SbCl3 (P-31m, No. 162) was studied in HSEsol, where its calculated E_g^dir equals 3.192 eV. Within N12-SX, PbBi2Te2Se2 (P2/m, No. 10) is found to have a calculated E_g^dir of 0.850 eV. Cd3ZnSe4 (R3m) was studied in evGW0@PBEsol, where its calculated E_g^dir equals 1.389 eV. Within HSE06+D3, C3H12AlN (R3m, No. 160) (+3.6% biaxial strain in the (11-20) plane, other dimensions held) is found to have a calculated E_g^dir of 6.761 eV, a harmonic mean of the directional hole effective masses of 3.875 mₑ, a strain energy of 0.421 meV per atom and a mean biaxial stress (tension positive) of 0.514 GPa. Ba2TlSbO6 (Fm-3m, No. 225) (-4.5% biaxial strain in the (001) plane, other dimensions held) was studied in hybrid DFT (HSE06), where its calculated E_g^dir equals 1.903 eV, its strain energy equals 74.11 meV per atom and its mean biaxial stress (tension positive) equals -20.06 GPa. Within DFT (r2SCAN), BeNa2SiTeSe3 (P1, No. 1) is found to have a calculated E_g^dir of 3.098 eV. Within GW (G0W0@PBEsol), C8H10N2 (P2_1/c, No. 14) (at 8 GPa) is found to have a calculated E_g^dir of 8.057 eV. H2MgF4 (C2/m, No. 12) was studied in SCAN0, where its calculated E_g^dir equals 10.04 eV. Within SCAN, Cu2ZnO4 (I4_1/a, No. 88) (on the lattice of Ag2ZnO4) is found to have a calculated E_g^dir of 0.581 eV. Within hybrid DFT (HSE06), Mg2CdHgSe4 (I-42m, No. 121) is found to have a calculated E_g^dir of 1.955 eV and a harmonic mean of the directional hole effective masses of 0.363 mₑ. Cs2TeO3 (P321, No. 150) was studied in DFT-PBEsol, where its calculated E_g^dir equals 3.637 eV. Within PBEsol0, Cu6TaVTe8 (P-4m2, No. 115) is found to have a calculated E_g^dir of 2.283 eV. In3GaAs2Sb2 (Pmm2, No. 25) (-1.5% biaxial strain in the (001) plane) was studied in hybrid DFT (HSE06), where its calculated E_g^dir equals 0.185 eV. Within r2SCAN+D3(BJ), LiCaCl3 (Cmc2_1, No. 36) (+3.38% shear strain between [001] and [010]) is found to have a calculated E_g^dir of 6.116 eV. C9H3Br2NO2S (C2/c, No. 15) was studied in r2SCAN+D3(BJ), where its calculated E_g^dir equals 2.888 eV. Na2H4InO4Br (P4/nmm, No. 129) was studied in hybrid DFT (HSE06), where its calculated E_g^dir equals 4.784 eV and its harmonic mean of the directional hole effective masses equals 1.733 mₑ.